First-principles data

r²SCAN+rVV10 predicts that a surface Ir atom (bonded to 9 Ir, and to B of the adsorbate; 1.2 Å below the adsorbate-free surface's top heavy atom) beside reacted BH3 (split into B (on Ir and O), 2 × H (on Ir) and OH (with O from the slab, with no bond to the surface)) on p(2×2)-O/Ir(111) (0.25 ML, fcc hollow) (adsorbed at an areal density of 0.98/nm²) (remark: other products may be lower) has a shortest bond length Ir-Ir of 2.63 Å, a longest bond length Ir-Ir of 2.77 Å and a bond length Ir-B (to the adsorbate) of 2.17 Å.